Computed values

formula & space group & case & theory & remark & result \\
\hline
hexagonal gadolinium nickel arsenide (GdNiAs) & P6$_{3}$/mmc & - & r2SCAN meta-GGA & - & transverse sound velocity v$_{t}$ of the polycrystalline aggregate 2.466 km s⁻¹; Debye temperature Θ$_{D}$ from the average sound velocity 309.7 K \\
trigonal In$_{3}$BN$_{3}$P & P3m1 & - & rSCAN & - & mean atomic volume 14.8 A^3/atom \\
cubic In$_{4}$AsP$_{3}$ & Pm$\bar{3}$m & - & PET-OMat-S (machine-learned potential) & - & lowest optical phonon frequency at Γ (imaginary shown as negative) 31.48 1/cm \\
orthorhombic B$_{2}$NP & Pmn2$_{1}$ & -0.75% uniaxial strain along [010] & r2SCAN0 & - & calculated E$_{g}$ (direct) 2.483 eV \\
tetragonal Ti$_{3}$Mn$_{2}$Fe intermetallic & P4/mmm & - & GAM & doubtful & magnetic moment 0.50 μ_B/atom \\
trigonal Y$_{2}$H$_{2}$ClI$_{3}$ & P3m1 & - & PET-OMat-S+D3(BJ) (machine-learned potential) & - & incompressibility 31 GPa \\
chalcopyrite ZnSiSb$_{2}$ & - & +1% biaxial strain in the (100) plane & SevenNet-0+D3(BJ) (machine-learned potential) & - & mean atomic volume 27.3 A^3/atom \\
tetragonal VNbCN & I4$_{1}$md & - & r2SCAN meta-GGA & - & cell parameter a 4.306 angstrom; c lattice constant 8.657 angstrom; density 7.029 g/cm³; mean NN distance 2.074 angstrom \\
monoclinic rubidium thorium gold telluride (Rb$_{2}$ThAu$_{2}$Te$_{4}$) & C2/m & - & DFT (PBEsol) & without LO-TO splitting & highest-frequency Γ mode without LO–TO splitting 154 1/cm \\
hexagonal LiLuAg intermetallic & P$\bar{6}$2m & - & DFT (PBEsol) & - & incompressibility 56 GPa \\
orthorhombic palladium boride (Pd$_{2}$B) & Pnnm & - & RPA@r2SCAN & - & heat of formation -0.25 eV/atom \\
tetragonal YNb$_{2}$Ni$_{2}$ intermetallic & I4/mmm & - & r2SCAN meta-GGA & - & mean atomic volume 17.8 A^3/atom \\
rhombohedral Ga$_{3}$Al$_{2}$P$_{4}$Sb & R3m & - & PET-OMAD-S (machine-learned potential) & - & elastic stiffness c44 33.16 GPa; Poisson's ratio (Voigt–Reuss–Hill average) 0.282; Vickers hardness predicted by an empirical model 5.562 GPa; longitudinal sound speed in the polycrystalline material 5.582 km s⁻¹; transverse sound velocity v$_{t}$ of the polycrystalline aggregate 3.077 km s⁻¹; Debye temperature Θ$_{D}$ from the average sound velocity 365.9 K \\
tetragonal zirconium hafnium nitride (ZrHf$_{3}$N$_{4}$) & I4/mmm & - & SG4 & doubtful: it includes the strain energy of another functional's geometry & heat of formation -1.89 eV/atom \\
rhombohedral PbB$_{2}$SiO$_{6}$ & R$\bar{3}$ & - & DFT (PBEsol) & - & Debye temperature Θ$_{D}$ from the average sound velocity 520.2 K \\
orthorhombic Ba$_{2}$Sb$_{2}$O$_{7}$ & Imma & on the lattice of Sr2Sb2O7 & DFT (PBEsol) & - & calculated band gap E$_{g}$ 1.65 eV \\
K2AsF5 & I4mm & - & SCAN+rVV10 & - & electron band mass 1.15 m0 \\
orthorhombic mercuric fluoride (HgF$_{2}$) & Pnma & +1% uniaxial strain along [100] & HSE06 hybrid DFT & - & lowest optical phonon frequency at Γ (imaginary shown as negative) 32.94 1/cm \\
tetragonal Rb$_{2}$K$_{2}$Na$_{4}$Se$_{3}$S & I4mm & - & DFT (PBEsol) & - & heat of formation -1.08 eV/atom \\
tetragonal yttrium tantalum vanadium oxide (Y$_{2}$TaVO$_{8}$) & I$\bar{4}$m2 & - & r2SCAN meta-GGA & - & mean atomic volume 14.0 A^3/atom \\
SrCa2Zn2 & Cmmm & - & HISS & - & calculated band gap E$_{g}$ 0.00 eV \\
Co4Ga3Ge & P4/mmm & - & DFT-LDA & - & D(E) averaged from about 0.2 eV below to about 0.2 eV above E$_{F}$ 0.674 states/eV per atom; electron spin polarization in an energy window around E$_{F}$ 16.87 %; maximum local spin moment 0.460 μ_B \\
orthorhombic lead zinc oxide (PbZnO$_{2}$) & Pnma & at 8 GPa & optB88-vdW+U & - & calculated E$_{g}$ (direct) 2.010 eV \\
Hf2CuAl & Amm2 & - & DFT (PBEsol) & - & incompressibility 126 GPa \\